DFT results

| Crystal | System | Method | Remark | Molecular adsorption energy (negative if bound) [eV] |
|---|---|---|---|---|
| non-crystalline Ta2O5 with 4.7 surface OH groups per square nanometer | MoO2Cl2 adsorbed on a full inhibitor layer of ethanol (bound by EtOH + OH* → C2H5O* + H2O; 4.7 per nm²), 1.27 nm² supercell | rev-vdW-DF2//r²SCAN+rVV10 | not checked against measurements; one patch of a glass that a learned potential made; the slab has a lower form | -0.66 |
| bare Mo(110) slab | Mo(C6H6)2 adsorbed on a full inhibitor layer of aniline (bound by aniline → C6H6N* + ½ H2; 2.6 per nm²), less one molecule per cell,, 1.54 nm² supercell | r²SCAN+rVV10 | not checked against measurements; a structure isn't fully relaxed | -1.59 |
| a-Si3N4 with 4.3 NH2/nm² and 4.3 NH/nm² | BCl3 adsorbed, 1.16 nm² supercell | HSE06-D3(BJ)//r²SCAN+rVV10 | not checked against measurements; includes a surface proton's move; one patch of a glass that a learned potential made; the slab has a lower form | -2.01 |
| amorphous SiO2 with 4.1 OH per nm² | (cyclopentadienyl)tris(dimethylamido)hafnium adsorbed on a full inhibitor layer of 1,3-dimethylimidazol-2-ylidene (bound by IMe + H* → C5H9N2*; 0.7 per nm²), 1.45 nm² cell | r²SCAN+rVV10 | not checked against measurements; one patch of a glass that a learned potential made; the slab has a lower form | -0.76 |
| bare W(110) slab | (cyclopentadienyl)tris(dimethylamido)hafnium adsorbed on a full inhibitor layer of 2,2,6,6-tetramethyl-3,5-heptanedione (enol) (bound by Hthd → C11H19O2* + ½ H2; 1.3 per nm²), less one molecule per cell,, 1.48 nm² supercell | rev-vdW-DF2//r²SCAN+rVV10 | not checked against measurements | -2.23 |
| non-crystalline Al2O3 with 7.2 surface OH groups per square nanometer | MoO2Cl2 adsorbed on a full inhibitor layer of butylamine (bound by BuNH2 + OH* → C4H10N* + H2O; 3.6 per nm²), less one molecule per cell,, 1.11 nm² supercell | ωB97M-V//r²SCAN+rVV10 | not checked against measurements; one patch of a glass that a learned potential made; the slab has a lower form | -1.31 |
| bare TiN(100) | tetrakis(dimethylamido)hafnium adsorbed on a full inhibitor layer of butanethiol (bound by BuSH → C4H9S* + ½ H2; 5.6 per nm²), 1.78 nm² cell | r²SCAN+rVV10 | not checked against measurements; its electronic state is in doubt; the reference layer relaxed to a lower form | -0.55 |
| bare Ru(0001) slab | dicarbonyl(cyclopentadienyl)(ethyl)ruthenium adsorbed on a full inhibitor layer of bis(dimethylamino)dimethylsilane (bound by SiMe2(NMe2)2 → SiC6H17N2* + ½ H2; 1.9 per nm²), less one molecule per cell,, 1.57 nm² supercell | rev-vdW-DF2//r²SCAN+rVV10 | not checked against measurements | -2.02 |
| bare Pt(111) slab | (dimethylamino)trimethylsilane adsorbed, 1.07 nm² supercell | RPBE//r²SCAN+rVV10 | not checked against measurements; its electronic state is in doubt | 0.56 |
| non-crystalline HfO2 with 6.7 surface OH groups per square nanometer | H2 adsorbed on a full inhibitor layer of 3-hexyne (bound by hexyne + H* → C6H11*; 2.5 per nm²), 1.19 nm² supercell | HSE06-D3(BJ)//r²SCAN+rVV10 | r2SCAN+rVV10 missed its lab check on layers' densities and losses; one patch of a glass that a learned potential made | -0.09 |
| wurtzite-type CoO(0001) surface with a bridging OH coverage of 5.7 nm⁻² (model of the native oxide of Co) | HfCl4 adsorbed on a full inhibitor layer of acetic acid (bound by AcOH + OH* → C2H3O2* + H2O; 5.7 per nm²), 1.40 nm² supercell | HSE06-D3(BJ)//r²SCAN+rVV10 | not checked against measurements; includes a rearrangement of the surface | -0.56 |
| bare TiSi2(001) in the C54 phase | trichloro(cyclopentadienyl)hafnium adsorbed, 1.57 nm² supercell | optB88-vdW//r²SCAN+rVV10 | not checked against measurements; includes a rearrangement of the surface; the slab has a lower form | -2.86 |